Simulation summary

MoCl5 adsorbed on a full inhibitor layer of 1,3-dimethylimidazol-2-ylidene (bound by IMe + H* → C5H9N2*; 0.7 per nm²) on a-SiO2 with an OH site density of 4.1 sites/nm² (1.45 nm² cell) was studied in transition-state theory on rev-vdW-DF2//r2SCAN+rVV10 (remark: not checked against measurements; one patch of a glass that a learned potential made; the slab has a lower form; with estimated vibrations), where its activation energy for molecular desorption from the Arrhenius equation at 400 °C equals 1.88 eV, its lg(k_des/s⁻¹), molecular desorption, T = 250 °C equals -0.4, its lg(k_des/s⁻¹), molecular desorption, T = 400 °C equals 3.6 and its lg(k_des/s⁻¹), molecular desorption, T = 550 °C equals 6.2. Within transition-state theory on ωB97M-V//r2SCAN+rVV10, methoxo(methyl)bis(methylcyclopentadienyl)hafnium adsorbed on a full inhibitor layer of trimethoxy(propyl)silane (bound by Si(nPr)(OMe)3 + H* → SiC5H13O2* + CH4O; 2.5 per nm²) on a-HfO2 with an OH site density of 6.7 sites/nm² (1.19 nm² cell) (remark: not checked against measurements; one patch of a glass that a learned potential made; with estimated vibrations) is found to have an activation energy for molecular desorption from the Arrhenius equation at 250 °C of 0.87 eV, a lg(k_des/s⁻¹), molecular desorption, T = 150 °C of 8.4, a lg(k_des/s⁻¹), molecular desorption, T = 250 °C of 10.4 and a lg(k_des/s⁻¹), molecular desorption, T = 350 °C of 11.7. (1-ethyl-1,4-cyclohexadiene)(ethylbenzene)ruthenium adsorbed on a full inhibitor layer of pyridine (bound by pyridine → pyridine*; 2.5 per nm²), less one molecule per cell, on bare Ru(0001) (1.57 nm² cell) was studied in transition-state theory on optB88-vdW//r2SCAN+rVV10 (remark: not checked against measurements; with estimated vibrations), where its activation energy for molecular desorption from the Arrhenius equation at 250 °C equals 1.36 eV, its lg(k_des/s⁻¹), molecular desorption, T = 150 °C equals 2.3, its lg(k_des/s⁻¹), molecular desorption, T = 250 °C equals 5.5 and its lg(k_des/s⁻¹), molecular desorption, T = 350 °C equals 7.6. Tetrakis(dimethylamido)zirconium adsorbed on a full inhibitor layer of aniline (bound by aniline → C6H6N* + ½ H2; 2.0 per nm²), less one molecule per cell, on W(110) (clean surface) (1.48 nm² cell) was studied in transition-state theory on r2SCAN+rVV10 (remark: not checked against measurements; with estimated vibrations), where its activation energy for molecular desorption from the Arrhenius equation at 250 °C equals 2.75 eV, its log10 of the prefactor of molecular desorption in s⁻¹ at 250 °C equals 24.1, its lg(k_des/s⁻¹), molecular desorption, T = 150 °C equals -8.7, its lg(k_des/s⁻¹), molecular desorption, T = 250 °C equals -2.4 and its lg(k_des/s⁻¹), molecular desorption, T = 350 °C equals 1.8. Within transition-state theory on rev-vdW-DF2//r2SCAN+rVV10, (1,3-cyclohexadiene)(p-cymene)ruthenium adsorbed on a full inhibitor layer of acetylacetone (enol) (bound by Hacac + NH2* → C5H7O2* + NH3; 3.4 per nm²), less one molecule per cell, on non-crystalline Si3N4 with 4.3 surface NH2 and 4.3 surface NH per square nanometer (1.16 nm² cell) (remark: not checked against measurements; crowded by its periodic images; one patch of a glass that a learned potential made; the slab has a lower form; with estimated vibrations) is found to have an activation energy for molecular desorption from the Arrhenius equation at 250 °C of 0.63 eV, a lg(k_des/s⁻¹), molecular desorption, T = 150 °C of 11.4 and a lg(k_des/s⁻¹), molecular desorption, T = 250 °C of 12.9.